r²SCAN predicts that Mg2Ga3CrS8 (R-3m, rhombohedral) has a linear pressure coefficient of Eg of -5.3 meV/GPa, a calculated dE_g/d ln V of 0.45 eV, a calculated slope of the minimum direct gap vs. ln(V/V0) of 0.55 eV, a logarithmic volume derivative of the magnetic moment of 0.32 and a modulus of hydrostatic compression of 83.6 GPa.